Task: estimate the r2SCAN result for Sr3Ca3SnSi2 (P-62c).
Answer: formation energy referenced to the P-62m phases of SrCaSn and SrCaSi 9.857 meV per atom

Q: What does HSE06 give for Sr6Ca6SnSi5 (P-6) (remark: doubtful: it includes the strain energy of another functional's geometry)?
A: The formation energy referenced to the P-62m phases of SrCaSn and SrCaSi is 6.676 meV per atom.